bare AlN (10-10) substrate, S atom (in F3S; bonded to 3 F, and to N of the surface) of reacted SF6 (split into F3S (on N) and 3 × F (on Al)), adsorbed at an areal density of 1.08/nm² by r2SCAN on r2SCAN+rVV10 geometries (remark: other products may be lower; less sure, as electrons probably drifted into a level that the hole pulls down) => S Bader charge (core-hole state, incl. hole charge) 2.62 e, Bader electrons gained by the adsorbate upon core-hole creation (overestimates the charge transfer) 1.21
α-quartz SiO2, vacancy–Hf complex (V_O–Hf_Si), charge +1, spin 1/2, about C1 symmetry, nucleus: O with 2 Si at 1.59 to 1.64 Å, 1.59 Å from the atom with the most spin by DFT-HSE06 (remark: this charge is never the stable one) => p-projected spin magnetization within the atom's PAW sphere 0.045 electrons
gaseous ZnCl(OMe)⁺, doublet, cation of: chloro(methoxo)zinc by ωB97X-D3(BJ) => E_ZPE 1.077 eV, min. harmonic vib. freq. 68 1/cm, harmonic wavenumber of the highest-frequency mode 3178 1/cm
Zn,O-codoped wurtzite Al0.75Sc0.25N with 4.17% of the cation sites occupied by Zn and 4.17% of the anion sites by O, unstressed, one Al34Sc12Zn2N46O2 SQS, uniform polarity inversion across the flat-layer hexagonal state by r2SCAN+rVV10 (remark: this method missed its lab check; real films switch at far lower fields) => intrinsic coercive field from the maximum slope of the switching path, forward 18.4 MV/cm, intrinsic E_c from the steepest slope of the path (backward) 17.6 MV/cm
surface reaction CHNH2(a) → NH2(a) + CH(a) over Ni-terminated Ni2Si(100) (δ phase, axes b < a < c) by harmonic transition-state theory on r2SCAN+rVV10//rev-vdW-DF2 (remark: the same calculation in rev-vdW-DF2 missed its lab check on barriers) => log10 of the rate constant of the forward reaction in s⁻¹ at 200 °C -1.7, log10 of the rate constant of the forward reaction in s⁻¹ at 300 °C 0.9, log10 of the rate constant of the forward reaction in s⁻¹ at 400 °C 2.8, log10 of the backward rate constant in site⁻¹ s⁻¹ at 300 °C and unit coverages -3.1
gas-phase DEA pathway of MgBr(NH2) with MgBr⁻ as the ionic fragment and NH2 as the neutral fragment by B2GP-PLYP-D3(BJ)//ωB97X-D3(BJ) (remark: not checked against measurements) => thermodynamic threshold energy at 0 K 1.91 eV
reaction IrF6(g) + 5/2 SiH3Cl(g) → IrSi(s) + 3/2 SiF4(g) + 5/2 H2(g) + 5/2 HCl(g), per IrF6 consumed by rev-vdW-DF2 (remark: this method missed its lab check, putting depositions too far uphill) => reaction energy without zero-point or thermal corrections -13.35 eV, reaction free energy ΔG(T = 200 °C, p_i = 1 bar for each gas) -14.98 eV, reaction free energy ΔG(T = 300 °C, p_i = 1 bar for each gas) -15.30 eV, reaction free energy ΔG(T = 400 °C, p_i = 1 bar for each gas) -15.62 eV
the reaction Mo(N(CH3)2)4(g) + 8 HCOOH(g) → Mo(s) + 16 CO(g) + 20 H2(g) + 2 N2(g) by CCSD(T) with measured sublimation enthalpies => Δ_rH(298 K) 11.37 eV